Task: estimate the optB86b-vdW result for the ZrSe2/MgBr2 heterostructure (ZrSe2 bottom, MgBr2 top), layers parallel, midway between AbC AbC and AbC BcA stacking (stacking notation starts at the bottom, capitals mark anions, common in-plane lattice imposed on the layers) (remark: not checked against measurements; sensitive to the choice of valence shells).
Answer: ΔE_stack vs. AbC AbC 18.29 meV per unit cell and interlayer distance between facing atomic planes 3.297 Å